Computed values

Compound & Space group & Functional & Energy of formation [eV/atom] \\
\hline
SrHgHf₂O₆ & R32 & PBE & -2.71 \\